Calculated properties

| Compound | Symmetry | Theory | Result |
|---|---|---|---|
| VPd6Sn | P4/mmm | r2SCAN+SOC | magnetic anisotropy constant K -0.18 MJ/m³; MCA energy -0.14 meV per magnetic atom |
| HfInCuSe4 | #74 | HSE | calculated smallest direct band-gap energy Eg,dir 0.89 eV; calculated SOC-corrected band gap 0.78 eV; calculated minimum direct band gap with spin-orbit coupling 0.78 eV |